| formula | space group | case | functional | remark | result |
|---|---|---|---|---|---|
| BaAuIn2Ge | I4mm, no. 107 | neutral indium vacancy (V_In), 25-atom supercell | HSE06 | - | density of states within about 0.4 eV of the Fermi level 0.289 states/eV per atom |
| silica (SiO2) | P1, no. 1 | gold replacing silicon (Au_Si) (site 2 of 4), 1 in every 8 substituted | TASK | - | net spin moment of the cell 0.999 μB; largest spin moment on one atom 0.559 μB; median energy of the optical transitions 12.86 eV |
| BaMg2AgGa | I4mm, no. 107 | (100) facet, 4.7 Å thick film | vdW-DF2 | doubtful | density of states within about 0.2 eV of the Fermi level 0.808 states/eV per atom |
| Pt2SSe3 | - | atomically thin sheet | HSE06 | - | calculated widest gap near the Fermi level 2.023 eV; calculated gap between filled and empty levels 2.023 eV |